Computed values

At the r2SCAN level, Pd4 Pt1 Zn3 (space group Pmmm) shows a Pd 4d electron count per atom (filled states) of 9.5, an EF-referenced center of mass of the occupied Pd 4d partial DOS of -2.89 eV, a Pt 5d electron count per atom (filled states) of 9.2, an EF-referenced center of mass of the occupied Pt 5d partial DOS of -2.63 eV, a Zn 3d electron count per atom (filled states) of 10 and an EF-referenced center of mass of the occupied Zn 3d partial DOS of -7.18 eV.
According to r2SCAN, Au6 Mg2 Sc1 (space group C2/c) has a Sc 3d electron count per atom (filled states) of 1.9, an EF-referenced center of mass of the occupied Sc 3d partial DOS of -2.85 eV, an Au 5d electron count per atom (filled states) of 9.7 and an EF-referenced center of mass of the occupied Au 5d partial DOS of -4.91 eV.
According to r2SCAN, Al2 Bi1 La5 (space group I4/mcm) has a Bi 6s electron count per atom (filled states) of 1.6, an EF-referenced center of mass of the occupied Bi 6s partial DOS of -10.98 eV, a Bi 6p electron count per atom (filled states) of 3.6 and an EF-referenced center of mass of the occupied Bi 6p partial DOS of -2.63 eV.
At the r2SCAN level, Zr3Ni3Sb4 (space group I-43d) shows a Zr 4d electron count per atom (filled states) of 3.1, an occupied Zr 4d band center relative to the valence band maximum of -2.39 eV, a Ni 3d electron count per atom (filled states) of 8.9, an occupied Ni 3d band center relative to the valence band maximum of -2.12 eV, a Sb 5s electron count per atom (filled states) of 1.6 and an occupied Sb 5s band center relative to the valence band maximum of -9.87 eV.
At the r2SCAN+rVV10 level, C9H6Br2Cl2N4O2 (space group P-1) shows a C 2p electron count per atom (filled states) of 2.2, an occupied C 2p band center relative to the valence band maximum of -6.33 eV, a H 1s electron count per atom (filled states) of 0.5, an occupied H 1s band center relative to the valence band maximum of -7.96 eV, an O 2p electron count per atom (filled states) of 4.5 and an occupied O 2p band center relative to the valence band maximum of -4.81 eV.
At the r2SCAN level, Ga1 In1 Mg5 (space group C2/c) shows an In 5s electron count per atom (filled states) of 1.6, an EF-referenced center of mass of the occupied In 5s partial DOS of -5.76 eV, an In 5p electron count per atom (filled states) of 3.5, an EF-referenced center of mass of the occupied In 5p partial DOS of -2.59 eV, a Ga 4s electron count per atom (filled states) of 1.7 and an EF-referenced center of mass of the occupied Ga 4s partial DOS of -6.23 eV.
According to r2SCAN+rVV10, C14H18F6N2O2 (space group P-1) has a N 2p electron count per atom (filled states) of 3.3, an occupied N 2p band center relative to the valence band maximum of -4.71 eV, a F 2p electron count per atom (filled states) of 5.1 and an occupied F 2p band center relative to the valence band maximum of -6.02 eV.
At the r2SCAN level, Al1 Cu5 Ni6 (space group Immm) shows a Ni 3d electron count per atom (filled states) of 8.9, an EF-referenced center of mass of the occupied Ni 3d partial DOS of -1.54 eV, a Cu 3d electron count per atom (filled states) of 9.7, an EF-referenced center of mass of the occupied Cu 3d partial DOS of -2.97 eV, an Al 3p electron count per atom (filled states) of 2.6 and an EF-referenced center of mass of the occupied Al 3p partial DOS of -4.23 eV.
According to r2SCAN+rVV10, Ba2 Bi4 Mg2 Sc1 (space group C2/m) has a Ba 5p electron count per atom (filled states) of 6.0, an EF-referenced center of mass of the occupied Ba 5p partial DOS of -13.90 eV, a Sc 3d electron count per atom (filled states) of 1.7, an EF-referenced center of mass of the occupied Sc 3d partial DOS of -1.73 eV, a Bi 6s electron count per atom (filled states) of 1.8 and an EF-referenced center of mass of the occupied Bi 6s partial DOS of -10.50 eV.
According to r2SCAN, ordered BaHf0.125Ti0.875O3 (space group I4mm) has a Ba 5p electron count per atom (filled states) of 5.9, an occupied Ba 5p band center relative to the valence band maximum of -10.25 eV, a Hf 5d electron count per atom (filled states) of 1.8, an occupied Hf 5d band center relative to the valence band maximum of -3.18 eV, a Ti 3d electron count per atom (filled states) of 2.0 and an occupied Ti 3d band center relative to the valence band maximum of -3.00 eV.
At the r2SCAN+rVV10 level, Cl8 Cs5 I1 S4 U2 (space group Immm) shows a Cs 5p electron count per atom (filled states) of 6.0, an occupied Cs 5p band center relative to the valence band maximum of -8.01 eV, a U 6d electron count per atom (filled states) of 2.3, a U 5f electron count per atom (filled states) of 2.9, an occupied U 5f band center relative to the valence band maximum of -0.79 eV and a S 3p electron count per atom (filled states) of 4.2.
According to r2SCAN, MgInAl2 (space group P4mm) has an In 5s electron count per atom (filled states) of 1.2, an EF-referenced center of mass of the occupied In 5s partial DOS of -5.37 eV, an In 5p electron count per atom (filled states) of 2.3, an EF-referenced center of mass of the occupied In 5p partial DOS of -3.65 eV, an Al 3p electron count per atom (filled states) of 2.2 and an EF-referenced center of mass of the occupied Al 3p partial DOS of -3.98 eV.
According to r2SCAN+rVV10, ordered Rb0.5K0.5BBr4 (space group R-3) has a Rb 4p electron count per atom (filled states) of 6.0, an occupied Rb 4p band center relative to the valence band maximum of -9.11 eV, a K 3p electron count per atom (filled states) of 6.0, an occupied K 3p band center relative to the valence band maximum of -12.21 eV, a B 2p electron count per atom (filled states) of 2.2 and a Br 4p electron count per atom (filled states) of 5.3.
According to r2SCAN, Pd8AlTe2 (space group C2/m) has a Te 5p electron count per atom (filled states) of 4.0 and an EF-referenced center of mass of the occupied Te 5p partial DOS of -5.11 eV.
At the r2SCAN level, Mg1 Pt1 Zn1 (space group Imma) shows a Pt 5d electron count per atom (filled states) of 9.4, an EF-referenced center of mass of the occupied Pt 5d partial DOS of -3.56 eV, a Zn 3d electron count per atom (filled states) of 10 and an EF-referenced center of mass of the occupied Zn 3d partial DOS of -7.65 eV.
At the r2SCAN+rVV10 level, HgSn4Se8 (space group R-3m) shows a Hg 5d electron count per atom (filled states) of 9.9, an EF-referenced center of mass of the occupied Hg 5d partial DOS of -7.41 eV, a Sn 5s electron count per atom (filled states) of 1.4, an EF-referenced center of mass of the occupied Sn 5s partial DOS of -7.94 eV, a Sn 5p electron count per atom (filled states) of 2.0 and a Se 4p electron count per atom (filled states) of 4.5.
According to r2SCAN+U, Fe2 O24 P6 Te1 Ti3 (space group P1) has an O 2p electron count per atom (filled states) of 5.0, an occupied O 2p band center relative to the valence band maximum of -5.48 eV, a Te 5s electron count per atom (filled states) of 1.7, an occupied Te 5s band center relative to the valence band maximum of -10.75 eV, a Te 5p electron count per atom (filled states) of 1.7 and an occupied Te 5p band center relative to the valence band maximum of -8.21 eV.
At the r2SCAN+U level, Gd1 Mn2 O5 Ra1 (space group P4/mmm) shows a Gd 5d electron count per atom (filled states) of 1.2, an EF-referenced center of mass of the occupied Gd 5d partial DOS of -4.55 eV, a Gd 4f electron count per atom (filled states) of 7.1, an EF-referenced center of mass of the occupied Gd 4f partial DOS of -4.35 eV, a Mn 3d electron count per atom (filled states) of 5.1 and an EF-referenced center of mass of the occupied Mn 3d partial DOS of -3.92 eV.
According to r2SCAN, C1 Sb2 Sc2 Y2 (space group I4/mmm) has an Y 4d electron count per atom (filled states) of 2.1, a Sc 3d electron count per atom (filled states) of 1.8, an EF-referenced center of mass of the occupied Sc 3d partial DOS of -2.66 eV, a C 2p electron count per atom (filled states) of 3.5, an EF-referenced center of mass of the occupied C 2p partial DOS of -2.82 eV and a Sb 5s electron count per atom (filled states) of 1.5.
According to r2SCAN+U, monoclinic CsCoPO4 has a Cs 5p electron count per atom (filled states) of 6.0, an occupied Cs 5p band center relative to the valence band maximum of -7.02 eV, a Co 3d electron count per atom (filled states) of 7.2, an occupied Co 3d band center relative to the valence band maximum of -2.49 eV, a P 3p electron count per atom (filled states) of 1.1 and an occupied P 3p band center relative to the valence band maximum of -5.64 eV.
At the r2SCAN level, Hf2 Si2 Zr1 (space group P4/mbm) shows a Hf 5d electron count per atom (filled states) of 3.2, an EF-referenced center of mass of the occupied Hf 5d partial DOS of -2.10 eV, a Zr 4d electron count per atom (filled states) of 3.1, an EF-referenced center of mass of the occupied Zr 4d partial DOS of -1.54 eV, a Si 3p electron count per atom (filled states) of 3.0 and an EF-referenced center of mass of the occupied Si 3p partial DOS of -3.19 eV.
At the r2SCAN level, Ba4 Bi3 O10 (space group I4/mmm) shows a Ba 5p electron count per atom (filled states) of 5.9, an EF-referenced center of mass of the occupied Ba 5p partial DOS of -12.87 eV, a Bi 6s electron count per atom (filled states) of 1.4, an EF-referenced center of mass of the occupied Bi 6s partial DOS of -9.07 eV, a Bi 6p electron count per atom (filled states) of 1.2 and an EF-referenced center of mass of the occupied Bi 6p partial DOS of -5.27 eV.
At the r2SCAN level, La7AsN5 (space group Cmcm) shows a La 5d electron count per atom (filled states) of 1.6, an EF-referenced center of mass of the occupied La 5d partial DOS of -2.50 eV, a La 4f electron count per atom (filled states) of 0.2, an EF-referenced center of mass of the occupied La 4f partial DOS of -2.41 eV, an As 4s electron count per atom (filled states) of 1.5 and an EF-referenced center of mass of the occupied As 4s partial DOS of -10.55 eV.
At the r2SCAN level, NaBa4B10O18BrF2 (space group P21/c) shows a Ba 5p electron count per atom (filled states) of 5.9, an occupied Ba 5p band center relative to the valence band maximum of -10.41 eV, a B 2p electron count per atom (filled states) of 1.1, an occupied B 2p band center relative to the valence band maximum of -5.52 eV, an O 2p electron count per atom (filled states) of 5.0 and an occupied O 2p band center relative to the valence band maximum of -3.27 eV.